DFT results

MnMoB₈ (P2/m, #10) by LDA (remark: doubtful: it includes the strain energy of another functional's geometry) → formation energy -0.24 eV/atom
Rb$_{3}$CrBr$_{6}$ (I4/mmm, No. 139) by PBEsol → density 3.361 g/cm³, mean distance to the nearest neighbour 2.737 Å, lattice constant a 8.158 Å, lattice constant c 11.70 Å, mean distance from the Br site to its first shell of neighbours 2.489 Å
BaCaZr$_{2}$O$_{6}$ (P4/mmm, No. 123), at the lattice parameters of SrCaZr$_{2}$O$_{6}$ by PBEsol (remark: doubtful) → hole mass (harmonic mean over directions) 1.186 m_e
RbK3Cr2F12 (P-4m2) by PBE+U → volume 17.0 Å³/atom